DFT results

r2SCAN+rVV10 run on WMnPd14 [P4/mmm], neutral Mn-on-Pd antisite (site 1 of 5), 32-atom cell finished: density of states within about 0.4 eV of the Fermi level = 0.890 states/eV per atom, spin polarisation near the Fermi level = -2.40 %, net spin moment of the cell = 13.68 μB, largest spin moment on one atom = 4.306 μB
r²SCAN run on Pt2IrZr [P4/mmm], niobium substituting for zirconium (Nb_Zr), 1 in 8 finished: density of states within about 0.4 eV of the Fermi level = 0.492 states/eV per atom
r²SCAN run on NbVNi [Amm2], Zr substituting for V (site 1 of 3), 1 in 12 finished: density of states within about 0.4 eV of the Fermi level = 1.093 states/eV per atom
LDA run on 6R-TaSe2 [R3m] finished: density of states within about 0.4 eV of the Fermi level = 0.580 states/eV per atom
BEEF-vdW run on SnZn4Au3Ca2 [P-4m2] finished: density of states within about 0.4 eV of the Fermi level = 0.406 states/eV per atom
PBEsol run on RuFe11Si2 [R3m], far pair finished: density of states within about 0.4 eV of the Fermi level = 0.884 states/eV per atom, spin polarisation near the Fermi level = 25.03 %, net spin moment of the cell = 45.51 μB, largest spin moment on one atom = 2.430 μB, interaction energy of the pair (negative for attraction) = -0.530 eV
PBEsol run on Zn9CuRu2 [P4/mmm], neutral antisite ruthenium on the zinc sublattice (Ru_Zn) (site 3 of 4), 48-atom cell finished: density of states within about 0.4 eV of the Fermi level = 0.499 states/eV per atom
r²SCAN run on ordered Ba0.5Sr1.5Zn [P4mm], lanthanum substituting for strontium (La_Sr) (13-fold site), 1 in 12 finished: density of states within about 0.4 eV of the Fermi level = 0.858 states/eV per atom
r²SCAN run on ZnBa4O [Cmcm] finished: density of states within about 0.4 eV of the Fermi level = 0.911 states/eV per atom
vdW-DF2 run on BiIn7Au4 [P-43m], zinc substituting for indium (Zn_In) (site 1 of 3), 1 in 14 finished: density of states within about 0.4 eV of the Fermi level = 0.333 states/eV per atom
PBEsol run on Al3CuPd4 [P4/mmm], neutral antisite palladium on the aluminum sublattice (Pd_Al) (14-fold site), 32-atom cell finished: density of states within about 0.4 eV of the Fermi level = 0.355 states/eV per atom
r²SCAN run on IrTiP [Pnma] finished: density of states within about 0.4 eV of the Fermi level = 0.339 states/eV per atom
optPBE-vdW run on Mn6Fe3Co2Ge [Cmmm] finished: density of states within about 0.4 eV of the Fermi level = 1.033 states/eV per atom, spin polarisation near the Fermi level = 51.18 %, largest spin moment on one atom = 2.392 μB
PBEsol run on 1T-PtSe2, hafnium substituting for platinum (Hf_Pt), 1 in 9 finished: density of states within about 0.4 eV of the Fermi level = 0.143 states/eV per atom
HSE06 run on Zn2Au5Pt [Pm], close pair finished: density of states within about 0.4 eV of the Fermi level = 0.279 states/eV per atom
LAK run on Zn12CuAg3 [P4/mmm] finished: density of states within about 0.4 eV of the Fermi level = 0.246 states/eV per atom
optB86b-vdW run on HfSTe [P3m1] finished: density of states within about 0.4 eV of the Fermi level = 0.246 states/eV per atom
r2SCAN+rVV10 run on Zn8NbTi3 [P3m1], nickel substituting for zinc (Ni_Zn) (site 1 of 4), 1 in 24 finished: density of states within about 0.4 eV of the Fermi level = 0.562 states/eV per atom, spin polarisation near the Fermi level = -17.16 %, net spin moment of the cell = 13.72 μB, largest spin moment on one atom = 1.187 μB
LDA run on Sc2S [P4/nmm], neutral scandium-site vacancy (V_Sc) (5-fold site), 24-atom cell finished: density of states within about 0.4 eV of the Fermi level = 0.870 states/eV per atom
LDA run on AlRh2Mg [P4/mmm], indium substituting for magnesium (In_Mg), 1 in 8 finished: density of states within about 0.4 eV of the Fermi level = 0.294 states/eV per atom
BEEF-vdW run on La4Pd3PtSi4 [C2] finished: density of states within about 0.4 eV of the Fermi level = 0.662 states/eV per atom
HSE06 run on CuAuSi2 [P2/m] finished: density of states within about 0.4 eV of the Fermi level = 0.119 states/eV per atom
PBEsol run on Ni7Pd2Fe [P2/m], cobalt substituting for palladium (Co_Pd), 1 in 6 finished: density of states within about 0.4 eV of the Fermi level = 1.244 states/eV per atom, spin polarisation near the Fermi level = -58.57 %, net spin moment of the cell = 24.97 μB, largest spin moment on one atom = 2.762 μB
PBEsol run on GaAu4La2Si3 [P-4m2], neutral gold-site vacancy (V_Au) (site 3 of 3), 30-atom cell finished: density of states within about 0.4 eV of the Fermi level = 0.396 states/eV per atom